Calculated properties

Ca4PdPt (P4/mmm, #123) / r²SCAN / σ_abs/V for a small spherical nanoparticle in water at λ = 400–700 nm: 45 μm²/μm³ / σ_abs/V for a small spherical nanoparticle in water at λ = 700–1350 nm: 4.5 μm²/μm³
KEr2Cu3Se5 (Cmcm, #63) / r²SCAN (remark: 4f levels left out) / theoretical minimum direct band gap: 1.48 eV
Sc4BiSb2Te (P2/m, #10) / r2SCAN+rVV10 / interband ε2 at 0.5 eV: 6.7 / interband ε2 at 0.75 eV: 8.2 / interband ε2 at 1 eV: 9.6 / interband ε2 at 1.25 eV: 11 / interband ε2 at 1.5 eV: 11 / interband ε2 at 2 eV: 12
RbNaI2 (R-3m, #166) / r2SCAN+rVV10 / Rb 4p electron count per atom (filled states): 6.0 / centroid of the occupied Rb 4p PDOS (E_VBM = 0): -9.56 eV / I 5p electron count per atom (filled states): 5.7 / centroid of the occupied I 5p PDOS (E_VBM = 0): -0.70 eV
Sc6IrAg5 (Cmmm, #65) / r²SCAN / σ_abs/V for a small spherical nanoparticle in water at λ = 400–700 nm: 25 μm²/μm³ / σ_abs/V for a small spherical nanoparticle in water at λ = 700–1350 nm: 9.2 μm²/μm³
Ni6Pd2N (Fm-3m) / r²SCAN / R(450 nm): 61 % / R(550 nm): 61 % / R(633 nm): 65 % / R(650 nm): 66 %
Ga2AlSb3 (I-4m2, #119) / GW (G₀W₀@r2SCAN) / theoretical energy gap: 1.2 eV
ZnTeO4 (Pbcn) / r²SCAN / Bader partial charge averaged over Zn sites: 1.44 e / Bader partial charge averaged over Te sites: 3.43 e / Bader partial charge averaged over O sites: -1.22 e
Na2Ce2USe6 (C2/m, #12) / r2SCAN+rVV10 / valence band edge splitting ΔEv between spin channels: 0.02 eV / CBM offset between the two spin channels: 0.75 eV
KZn4Sb3O12 (R3, #146) / r²SCAN / conduction-band effective mass parallel to the ab plane: 0.30 m0 / c-axis electron effective mass: 0.29 m0
SrRuRhSb2 (I-4m2), 99Ru Mössbauer spectrum / r²SCAN / δIS (Ru, rel. to Ru metal): -0.67 mm/s / electric quadrupole interaction parameter eQV_zz for ruthenium: -0.23 mm/s / Ru-site Vzz: -2.97 ×10²¹ V/m² / asymmetry parameter of the electric field gradient at Ru: 0.00
CaLa2NiPt8 (R-3m, #166) / r²SCAN / shortest Ni–Pt distance: 2.63 Å / Pt–Pt nearest-neighbor distance: 2.72 Å / shortest La–Pt distance: 3.05 Å / shortest Ca–Pt distance: 3.14 Å
Zr4MnZn3 (P4/mmm, #123) / r²SCAN / R(450 nm): 50 % / R(550 nm): 51 % / R(633 nm): 52 % / R(650 nm): 52 %
GeTeSe (C2/m) / r2SCAN+rVV10 / formation energy: -0.1 eV per atom
TlLa2NpO8 (P2/m, #10) / r²SCAN / La 4f electron count per atom (filled states): 0.2 / centroid of the occupied La 4f PDOS (E_VBM = 0): -1.50 eV / Np 6d electron count per atom (filled states): 1.6 / centroid of the occupied Np 6d PDOS (E_VBM = 0): -3.50 eV / Np 5f electron count per atom (filled states): 3.5 / centroid of the occupied Np 5f PDOS (E_VBM = 0): -1.92 eV
Zr4GaC2Bi (P-6m2, #187) / r²SCAN / unscreened free-carrier plasma energy ħω_p: 4.17 eV / lowest unscreened intraband plasma energy over electric-field directions: 1.98 eV / first (lowest) plasmon energy: 17.02 eV / plasmonic figure of merit −ε′/ε″ at 633 nm: 0.11 / absorptance averaged over the solar spectrum in the opaque limit: 43 % / luminous transmittance of a 10 nm thick film: 30 %
Y2Zr3Ga4 (P21/c, #14) / r²SCAN / average Bader volume of Y: 17.2 Å^3 / average Bader volume of Zr: 17.7 Å^3 / average Bader volume of Ga: 27.0 Å^3
MnW(PO4)2 (P21/m, #11) / r2SCAN+U / bulk modulus K: 53 GPa
PrPmO2(O2) (Cm) / r²SCAN / electron effective mass: 0.93 m0
PrNiSb2 (P4/nmm, #129) / r²SCAN / partial DOS of Pr 5d states at EF per eV and Pr atom: 0.58 / partial DOS of Ni 3d states at EF per eV and Ni atom: 0.82 / partial DOS of Sb 5s states at EF per eV and Sb atom: 0.028 / partial DOS of Sb 5p states at EF per eV and Sb atom: 0.36
Zr4AuC3 (P63/mmc, #194) / r²SCAN / partial DOS of Zr 4d states at EF per eV and Zr atom: 0.53 / partial DOS of Au 5d states at EF per eV and Au atom: 0.091 / partial DOS of C 2p states at EF per eV and C atom: 0.11
Na2Cu2Si4O11 (P-1, #2) / r²SCAN / separation of the two highest valence bands in the VBM spin channel: 0.11 eV
Li2PbPuBr8 (P-1) / r2SCAN+rVV10 / electron effective mass: 13.00 m0
Zn (P63/mmc, #194) / r²SCAN (remark: metallic, and in good metals electrons carry most of the heat) / B/G: 1.74 / compressional wave velocity: 4.07 km/s / S-wave velocity VS: 2.32 km/s / Debye-averaged speed of sound: 2.58 km/s / characteristic Debye temperature Θ: 313 K / minimum lattice contribution to the thermal conductivity: 0.81 W/m·K; vs lab value: Zn (hcp, P63/mmc): longitudinal speed of sound 4114 m/s (polycrystal), transverse speed of sound 2353 m/s, or 2.353 km/s (polycrystal); Zn (phase not stated): Debye temperature 327 K (low-temperature limit, approximate)